Q: What does transition-state theory on rev-vdW-DF2//r²SCAN+rVV10 give for the reaction HfCl4 → HfCl3* + Cl* at a full inhibitor layer of acetylacetone (enol) (bound by Hacac → C5H7O2* + ½ H2; 3.4 per nm²) on bare TiN(100) surface (1.78 nm² cell, gas at 10 Pa) (remark: not checked against measurements; from a constrained structure, not a true saddle; the product can fall back, so it assumes a further step that takes 1 s; with estimated vibrations)?
A: The log10 of the site-normalised net rate (s⁻¹) at 150 °C, parallel reactions not considered is -18.7, the log10 of the site-normalised net rate (s⁻¹) at 250 °C, parallel reactions not considered is -17.6 and the log10 of the site-normalised net rate (s⁻¹) at 350 °C, parallel reactions not considered is -16.9.